* glassy In<sub>2</sub>O<sub>3</sub>, O atom (neighbours In at 2.00 Å (which has 4 O), In at 2.13 Å (6 O), In at 2.14 Å (6 O); 2.74 Å from the defect) at an O vacancy (charge +2; the missing O was bonded to 4 In; nearest metals In at 2.3 Å, In at 2.5 Å, In at 2.5 Å, In at 2.7 Å and In at 3.7 Å): r2SCAN with half a core hole (remark: such values missed their lab check; a learned potential made the glass) E<sub>onset</sub>(with defect) − E<sub>onset</sub>(without defect) for the same atom's O K-edge absorption -0.42 eV, change in oxygen K-edge X-ray absorption centroid energy from that of the same atom without the defect 0.03 eV
* Hf/β-Mo<sub>2</sub>N(001) (single adatom, clean surface): transition-state theory on r2SCAN+rVV10 with rev-vdW-DF2's prefactor (remark: this method missed its lab check on barriers; the slab's magnetism may be an artefact) rate constant k<sub>hop</sub>(25 °C) per path, easiest direction 0.00077 s⁻¹, rate constant k<sub>hop</sub>(100 °C) per path, easiest direction 0.87 s⁻¹, rate constant k<sub>hop</sub>(250 °C) per path, easiest direction 2600 s⁻¹, rate constant k<sub>hop</sub>(400 °C) per path, easiest direction 220000 s⁻¹
* a regular Hf-O bond near the interface of HfSiO4 on Si(001), 1.4 Å into the amorphous HfSiO4 from interface 1, the upper (001) face of Si against HfSiO4, total charge 0, reaction: Hf-O + H2 → Hf-H + H-O: HISS (remark: one path at one site in one model; not checked against measurements) E<sub>IS</sub> relative to neutral site + H<sub>2</sub>(g) 0.23 eV, E<sub>TS</sub> relative to neutral site + H<sub>2</sub>(g) 2.70 eV, final-state energy on the reaction path, measured from the unreacted neutral site and isolated H<sub>2</sub> 2.50 eV
* cubic Y2O3 [Ia-3], Al on Y's site next to a vacancy of O, in its lowest form at each charge: HSE06 (remark: the supercell may bias an open shell's anisotropy; its two charges lie on unlike sites or axes; not checked against measurements) CTL (+2/+1) referenced to the valence band edge, cell volume changed hydrostatically by -1.5% 3.500 eV, CTL (+2/+1) referenced to the valence band edge, cell volume changed hydrostatically by +1.5% 3.559 eV, defect level (+2/+1) above E<sub>v</sub> with -2% biaxial strain in the (001) plane, in the energetically preferred orientation 3.451 eV, defect level (+2/+1) above E<sub>v</sub> with +2% biaxial strain in the (001) plane, in the energetically preferred orientation 3.502 eV, (+2/+1) charge transition level above the VBM at -1% strain under uniaxial stress along [110], most favorable defect orientation 3.547 eV, (+2/+1) charge transition level above the VBM at +1% strain under uniaxial stress along [110], most favorable defect orientation 3.549 eV
* non-crystalline HfO<sub>2</sub> carrying 6.7 OH per nm² of surface, C atom (bonded to 3 H and C; one of 3 alike) of intact adsorbed tBuNH2, adsorption density 0.84 nm⁻²: r2SCAN ΔSCF on r2SCAN+rVV10 geometries (remark: its lab check passed, but had no case like this; one small patch, and a learned potential made the glass) C 1s core-level binding energy (CLBE, from the surface's pre-adsorption vacuum level, aligned to one measured peak) 289.52 eV
* Zn at the Σ3 (112)[1-10] twin (coherent, symmetric tilt) in bcc W, GB solute coverage = 1.36 atoms nm⁻²: RPBE (remark: the same calculation in r2SCAN missed its lab check) ΔE<sub>seg</sub> of the lowest-energy segregation site vs. the most stable bulk W site (negative = favourable) -0.27 eV
* gas-phase dissociative ionization e⁻ + La(NH2)(OiPr)2 → La(NH2)(OiPr) + OiPr⁺ (rearranged) + 2 e⁻: ωB97M-V//ωB97X-D3(BJ) (remark: not checked against measurements) thermodynamic threshold (T = 0 K) 10.38 eV
* an extra Pt atom in amorphous Ru50Zr50, relaxed from the largest voids, mean over sites: RPBE on r2SCAN geometries (remark: the same calculation in r2SCAN missed its lab check; a learned potential made the glass; single hops understate the barrier to diffusion) activation energy of the lowest-barrier elementary jump 1.13 eV
* 3C-SiC [F-43m], Al on Si's site next to C on Si's site, 3C polytype, charge -1, Cs symmetry, local vibrational mode: the highest of 4, mostly of atoms other than the defect's C, in a phonon gap: r2SCAN E<sub>kin</sub>(atom)/E<sub>kin</sub>(mode) for one C at 1.64 Å from the defect C 0.29, mode KE fraction on C at 1.70 Å from the defect C (maximum over 2 such atoms) 0.15, E<sub>kin</sub>(atom)/E<sub>kin</sub>(mode) for one C at 1.68 Å from the defect C 0.11, kinetic energy distribution (KED) fraction for one carbon atom in the vicinity of the defect 0.07, mode localisation by kinetic energy fraction on the more weakly participating of 2 C neighbours 1.70 Å from the defect's C 0.04, kinetic energy distribution (KED) fraction for one aluminum atom in the vicinity of the defect 0.02
* heavily doped GaSb (F-43m) with 1.56% substitution of Sb by Se ([Se] = 2.7×10²⁰ cm⁻³), periodic doping, neutral charge state, lattice vectors held at pristine r2SCAN+rVV10 values, SOC off: TASK on r2SCAN geometries (remark: not checked against measurements) CBM-referenced L-valley energy of the dopant-free host 0.217 eV, change in L-valley energy upon doping, measured from the conduction band edge 0.207 eV, Δ-valley energy at 0.81 Γ–X relative to the CBM (undoped) 0.670 eV, doping-induced change in the Δ-valley energy (k = 0.81 ΓX) relative to the conduction band edge 0.245 eV
* gas-phase protolysis Ta((CH3)3CN)(N(CH3)2)3 + N2H4 → Ta((CH3)3CN)(N(CH3)2)2(NH2NH) + HN(CH3)2: transition-state theory with Eckart tunneling on r2SCAN-D4//ωB97X-D3(BJ) (remark: the same calculation in ωB97M-V missed its lab check on rates) log₁₀ of the second-order rate constant (cm³ molecule⁻¹ s⁻¹) in the infinite-pressure limit at 100 °C -15.8, log₁₀ of the second-order rate constant (cm³ molecule⁻¹ s⁻¹) in the infinite-pressure limit at 200 °C -15.7, log₁₀ of the second-order rate constant (cm³ molecule⁻¹ s⁻¹) in the infinite-pressure limit at 300 °C -15.6, log₁₀ of the second-order rate constant (cm³ molecule⁻¹ s⁻¹) in the infinite-pressure limit at 400 °C -15.4
* bare θ-TaN(0001), ending in Ta, ordered monolayer of the thiol C8H18S (R-SH → RS* + ½ H2, R = octyl), 5.38 molecules per nm², 2 per cell: BEEF-vdW on rev-vdW-DF2 geometries (remark: not checked against measurements; the uncoated surface has a lower, rebuilt form) grafting energy per molecule from the vapour onto the ungrafted surface (favourable when negative) -2.62 eV
* dissociation of adsorbed Rh(CH<sub>2</sub>CHCH<sub>2</sub>) into adsorbed Rh(CH<sub>2</sub>CHCH) and H on Rh(100): RPBE//rev-vdW-DF2 (remark: this method puts whole depositions too far uphill) Δ<sub>r</sub>E for separately adsorbed species -0.07 eV
* β-phase Si<sub>3</sub>N<sub>4</sub> (0001) surface functionalized with NH<sub>2</sub> at 6.0 groups/nm² and NH at 6.0 groups/nm², etch step (*N)GeF3 + HF(g) → *NH + GeF4(g) (HF breaking the last Ge-N back bond; once the site has reacted with 2 HF; Ge in place of the reacting Si atom; the site also has a dative bond to *NH; the site also has a dative bond to *NH2), 1.50 nm² supercell: HSE06-D3(BJ)//r2SCAN+rVV10 (remark: other bonds change too; the reference surface relaxed to a lower form) computed E<sub>LUMO</sub> − E<sub>HOMO</sub> of the reacted thin slab (surface states counted, any gas product removed) 4.16 eV, highest occupied energy level of the slab relative to vacuum after the reaction step and removal of any gaseous product -4.88 eV, bottom of the slab's unoccupied states relative to vacuum at the end of the step, with any evolved gas removed -0.72 eV
* amorphous phase of In-Ga-Zn-O with 3:2:1 cation stoichiometry, O atom (bonded to 2 In and 1 Ga; 3.01 Å from the defect) at an O vacancy with one H 3.5 Å away (charge -1; as H on metal; the missing O was bonded to 1 Ga and 3 Zn; the metals nearest to the vacant site are Zn at 1.5 Å, Ga at 1.7 Å, Zn at 2.0 Å, In at 3.3 Å and Ga at 3.5 Å): r2SCAN (remark: not checked against measurements; a learned potential made the glass; metals trap two of the electrons, and in HSE06 such forms are almost never as stable as charge +1; without the cell's charged background, about 0.2 eV higher per unit of positive charge; with the core hole its sign may differ) O 1s binding energy shift without final-state effects, relative to the O average in the defect-free film -0.17 eV, defect-induced initial-state shift in the O 1s binding energy of the same atom -0.21 eV
* regular Si atom (as a self-trapping site) near the interface of amorphous HfO2 on amorphous SiO2, 2.2 Å from interface 1 in a-SiO<sub>2</sub>, coordinated by 4 O: HISS (remark: one site in one model; a metastable level in HSE06; the same calculation in HSE06 missed its lab check) (-1/-2) charge transition level above the VBM of amorphous HfO<sub>2</sub> 6.14 eV
* individual platinum adatom on the surface of monolayer 1T-ZrS<sub>2</sub>: transition-state theory on PBEsol with r2SCAN+rVV10's prefactor (remark: the same calculation in r2SCAN+rVV10 missed its lab check on barriers) rate constant k<sub>hop</sub>(25 °C) per path, easiest direction 1.0 s⁻¹, rate constant k<sub>hop</sub>(100 °C) per path, easiest direction 310 s⁻¹, rate constant k<sub>hop</sub>(250 °C) per path, easiest direction 210000 s⁻¹, rate constant k<sub>hop</sub>(400 °C) per path, easiest direction 7.8e+06 s⁻¹
* ordered Hf<sub>0.5</sub>Zr<sub>0.5</sub>O<sub>2</sub> [No. 7], nitrogen incorporated on the oxygen sublattice, 2Hf+2Zr-coordinated O site (mean 2.19 Å), net spin polarization 0 μB in the +5 charge state and 1 μB in the +4 charge state, +5 state taken in its metastable configuration: HISS (remark: it has rearranged away from the named sites; one charge is never the lowest (negative U); an unsure charge correction; a lower structure may be missing; the host itself traps this carrier about as well; this method missed its lab check) (5+/4+) level relative to the valence band maximum 0.64 eV, (5+/4+) level's depth below the conduction band minimum 5.85 eV
* single Mo adatom at an A step (with a square microfacet) of fcc Co(111): r2SCAN+rVV10 (remark: the adatom is metastable, as it's lower once it enters or rearranges the surface; functionals disagree on its spin) energy at the lower step edge relative to the terrace -0.612 eV
* hydroxylated anatase TiO<sub>2</sub>(001) slab with 4.7 terminally bound OH per nm² of surface, F atom (bonded to Ti of the surface; one of 2 alike) of reacted NF3 (split into NO (with O from the slab, with no bond to the surface) and 3 × F (on Ti)), adsorption density 0.78 nm⁻²: PBEsol ΔSCF on r2SCAN+rVV10 geometries (remark: its lab check passed, but had no case like this; the real surface's full reconstruction is left out; other products may be lower) F 1s core-level binding energy (CLBE, from the surface's pre-adsorption vacuum level, aligned to one measured peak) 689.89 eV
* Ru(0001) with 0.25 ML of O in hcp hollows, (2×2), band of the umbrella of CH3 bonded to Si (3 modes per cell) at the reacting site after the step SiMe3(NMe2) → SiMe3* + NMe2*, 1.0 nm² supercell: r2SCAN+rVV10 (remark: such values missed their lab check in r2SCAN+rVV10; the product may have lower forms) lower end of the band's harmonic frequency range 1257 cm-1, highest harmonic frequency in the band 1267 cm-1
* amorphous phase of In-Ga-Zn-O with 5:1:3 cation stoichiometry, In atom (bonded to 5 O; to 6 O without the defect; 2.35 Å from the defect) at an O vacancy (charge +2; the missing O was bonded to 2 In and 2 Zn; nearest metals Zn at 1.8 Å, Zn at 2.0 Å, In at 2.4 Å, In at 2.4 Å and Ga at 3.1 Å): r2SCAN (remark: such values missed their lab check, which had only other elements; a learned potential made the glass; includes a lasting rearrangement of the glass) indium-115 quadrupolar coupling C_Q 224 MHz, asymmetry parameter of the nuclear quadrupole interaction 0.82
* ferroelectric Pca2_1 Hf<sub>0.5</sub>Zr<sub>0.5</sub>O<sub>2</sub>(001) film sandwiched between W(110) electrodes under short-circuit conditions, 8 cation planes thick, ordered alloy, bcc W strained to fit the film, abrupt single-domain model, polarization counted from cubic fluorite, with Ta in place of all the outermost cations and 1/2 O added for each outermost cation at its top interface, at the bottom electrode: PBEsol on r2SCAN+rVV10 geometries (remark: the same calculation in r2SCAN+rVV10 missed its lab check; includes any change in the interface's bonding) switching-induced shift of the electron injection barrier (P away from minus toward the electrode) -0.48 eV
* (101) surface of α-cristobalite SiO<sub>2</sub> with 4.9 Q³ silanols/nm², band of the O-H stretch of weakly hydrogen-bonded OH bonded to Si (the higher in wavenumber of 2 such; 2 modes per cell) at the reacting site before the step O-H* + Ru(EtCp)(dmpd) → O-Ru(dmpd)* + EtCpH (dmpd = 2,4-dimethylpentadienyl), 1.6 nm² supercell: rev-vdW-DF2 (remark: not checked against measurements) per-cell infrared absorption intensity for light polarized normal to the surface 6.0 km/mol